DFT results

With PBEsol, we obtain for Ag<sub>2</sub>BiCl<sub>6</sub>Tl [R3] ((0001) plane strained biaxially by +3%) a low-frequency dielectric constant of 15.2.

Calculations on GaSbSe<sub>4</sub> [P-42c] with rVV10 yield a volume of 32.6 Å³/atom.

With HSE06, we obtain for In<sub>2</sub>RhY [Cmcm] ((100) plane strained biaxially by +0.8%) a calculated bandgap of 0.00 eV.

With PBEsol, we obtain for hexagonal LiO [P63/mmc] (-1% uniaxial strain along [11-20]) a min. optical phonon freq. at Γ (imag. as negative) of 132.4 cm^-1, an orientation-averaged phonon thermal conductivity at room temperature of 6.367 W m-1 K-1, a κ<sub>ph</sub>(300 K) perpendicular to the c axis of 7.004 W m-1 K-1 and a Tr(κ<sub>L</sub>)/3 at room temperature with zero isotopic mass variance of 6.429 W m-1 K-1.

With PBEsol, we obtain for NTi<sub>2</sub>Zr [Cmmm] a DOS within ~0.2 eV of E<sub>F</sub> of 0.446 states/eV per atom, a mean Fermi speed of 3.619 10⁵ m/s, a polycrystalline shear modulus in the Voigt-Reuss-Hill approximation of 91.49 GPa, an E<sub>Hill</sub> of 227.8 GPa, an intraband plasma frequency ω<sub>p</sub> (isotropic average) of 3.562 eV and a bulk resistivity × MFP, directional mean of 17.57 10⁻¹⁶ Ω m².

With r2SCAN, we obtain for cuprous cyanide (CuCN) [P6mm] (remark: doubtful: it includes the strain energy of another functional's geometry) a formation energy of 0.30 eV atom⁻¹. Experiment gives CuCN (phase not stated) a formation enthalpy of 96.2 kJ/mol (298 K).

Calculations on MoNbTaW [P4mm] with HSE06 yield an elastic stiffness constant C<sub>13</sub> of 178.3 GPa, an elastic stiffness constant C<sub>33</sub> of 391.8 GPa, an elastic stiffness constant C<sub>44</sub> of 44.57 GPa, a ν<sub>VRH</sub> of 0.380, a v<sub>L</sub> (polycrystal) of 4.931 km/s and a transverse sound velocity v<sub>t</sub> of the polycrystalline aggregate of 2.170 km/s.

Calculations on dicalcium diarsenate (Ca<sub>2</sub>As<sub>2</sub>O<sub>7</sub>) [P-1] with r2SCAN (remark: without LO-TO splitting) yield a highest phonon wavenumber at q = 0 (without LO–TO splitting) of 898 cm^-1.

With AM05, we obtain for B1 aluminium nitride ((001) plane strained biaxially by -3.6%) an energy relative to the unstrained structure of 39.27 meV per atom and an average in-plane normal stress (+ tensile, − compressive) of -22.77 GPa.

Calculations on NiB4 [R-3m] (+2% biaxial strain in the (0001) plane, other dimensions held) with HSE06 yield a DOS within ~0.2 eV of E<sub>F</sub> of 0.109 states/eV per atom, an energy relative to the unstrained structure of 9.557 meV per atom and an average in-plane normal stress (+ tensile, − compressive) of 10.23 GPa.

Calculations on CdNaTe<sub>2</sub>Tl [C2/m] with optB88-vdW yield a hole effective mass m<sub>h</sub>* harmonically averaged over directions of 0.624 mₑ.

With PET-OMAD-S (machine-learned potential), we obtain for AlCaGaS<sub>4</sub> [P4/nbm] an elastic stiffness constant C<sub>44</sub> of 23.16 GPa, a ν<sub>VRH</sub> of 0.240, a v<sub>L</sub> (polycrystal) of 4.987 km/s, a transverse sound velocity v<sub>t</sub> of the polycrystalline aggregate of 2.917 km/s and an elastic Debye temperature θ<sub>D</sub> of 347.8 K.

Calculations on hexagonal GeMn<sub>3</sub> ((0001) plane strained biaxially by +1.6%) with PBEsol yield a min. optical phonon freq. at Γ (imag. as negative) of 122.5 cm^-1.

With OFR2, we obtain for HfIr<sub>2</sub>Y [P4/mmm] a DOS within ~0.4 eV of E<sub>F</sub> of 0.645 states/eV per atom.

Calculations on CoMnNi<sub>3</sub> [Cm] with MEAM (force field) yield a transverse sound velocity v<sub>t</sub> of the polycrystalline aggregate of 2.977 km/s and an elastic Debye temperature θ<sub>D</sub> of 443.2 K.

With HSE06, we obtain for sulfate of potash (K<sub>2</sub>SO<sub>4</sub>) [I4/mmm] a calculated minimum vertical band gap of 2.801 eV.

Calculations on rubidium hydrogen sulfide (RbHS) [P2<sub>1</sub>/m] ((010) plane strained biaxially by -1.5%) with r2SCAN yield a min. optical phonon freq. at Γ (imag. as negative) of 35.35 cm^-1, a ⟨ε<sub>∞</sub>⟩ of 2.672 and a static refractive index n(0) averaged over directions of 1.635.

Calculations on BaPdO3 [P63mc] (+2.4% uniaxial strain along [11-20]) with r2SCAN yield a mean ε<sub>trans</sub> of -0.482 %.

Calculations on AgAlTe<sub>4</sub>Zn<sub>2</sub> [I-42m] with r2SCAN yield a low-frequency dielectric constant of 10.3.

With TM, we obtain for ClNaO<sub>6</sub>Ra<sub>2</sub> [Fm-3m] a formation energy of -1.33 eV atom⁻¹.

Calculations on InSn [P4/mmm] with PBEsol (remark: without LO-TO splitting) yield a highest phonon wavenumber at q = 0 (without LO–TO splitting) of 96 cm^-1.

Calculations on ordered Cd<sub>0.5</sub>Hg<sub>0.5</sub>S [P-4m2] (m/n superlattice, m = 4, n = 4) with r2SCAN yield a density ρ of 6.089 g cm⁻³, an average nearest-neighbor distance of 2.554 Å, a lattice parameter a of 4.177 Å, a cell length c of 23.58 Å, an average bond length from Cd to its 4 closest atoms of 2.546 Å and an average bond length from Hg to its 4 closest atoms of 2.566 Å.

With r2SCAN, we obtain for wurtzite indium(III) nitride (-4.5% biaxial strain parallel to (10-10), zero out-of-plane strain) an average nearest-neighbor distance of 2.099 Å, a d<sub>min</sub>(In–first shell) of 2.099 Å and a longest In–neighbour distance in the first coordination sphere of 2.111 Å.

With PBEsol, we obtain for C<sub>3</sub>MoVW [P-6] (remark: without LO-TO splitting) a highest phonon wavenumber at q = 0 (without LO–TO splitting) of 671 cm^-1.